Computed values

crystal	case	functional	remark	shortest In–O bond [angstrom]	largest bond length d(In–O) [angstrom]	In–O(ads) bond length [angstrom]
hydroxylated bixbyite In2O3(111), with 3.4 bridging OH per nm²	surface In atom (bonded to 5 O, and to O of the adsorbate; 1.4 Å below the adsorbate-free surface's top heavy atom; one of 2 alike) beside the adsorbed product of the step OH* + MeOH → OMe* + H2O, coverage 0.56 per nm²	r2SCAN+rVV10	the product may have lower forms	2.16	2.29	2.27